Computed values

According to DFT-r2SCAN, Bi2ScAlO6 (space group R3) (-0.75% biaxial strain in the (0001) plane) has a calculated E_g of 3.48 eV.

At the OFR2 level, HfAl2 (space group P6/mmm) shows a mean atomic volume of 17.2 Å³ per atom.

According to DFT-r2SCAN, Pb3Si4 (space group R-3m) has a calculated density of 6.147 g/cm3, an average nearest-neighbour interatomic distance of 2.551 angstrom, a unit-cell edge length a of 4.303 angstrom, a c-axis lattice parameter of 74.17 angstrom and an average of the 4 shortest interatomic distances from the Pb site of 2.692 angstrom.

According to DFT-r2SCAN, Ti5Pt3 (space group Cmmm) has a density of states N(E) averaged over approximately E_F ± 0.2 eV of 1.139 states/eV per atom.

At the DFT-HSE06 level, MgYZn2Ga (space group I-4m2) (on the lattice of MgYZn2Pb) shows a lowest zone-center optical phonon frequency (negative if imaginary) of 63.97 cm-1.

At the DFT-PBEsol level, CdRhPdZn (space group F-43m) shows a lowest zone-center optical phonon frequency (negative if imaginary) of 152.9 cm-1.

According to DFT-HSE06, In2AlGaP2Sb2 (space group Cm) (-1.6% biaxial strain in the (010) plane) has a mean atomic volume of 26.5 Å³ per atom.

According to DFT-PBEsol, CSi2 (space group I-4m2) has a Debye temperature derived from elastic moduli of 702.8 K.

According to WC, SrCd2O3 (space group Immm) (remark: doubtful: the gap is so narrow that the bands may be crossed or inverted) has a calculated E_g of 0.03 eV.

According to vdW-DF-cx, GaAl2P3 (space group P3m1) (-3.6% biaxial strain in the (0001) plane) has a calculated E_g of 1.08 eV.

According to DFT-r2SCAN, Cs2SCl4Br2 (space group I4/mmm) has a conduction-band effective mass of 0.60 m0.

At the DFT-PBEsol level, Cs3Br2Cl (space group Cmcm) shows a mean atomic volume of 44.5 Å³ per atom.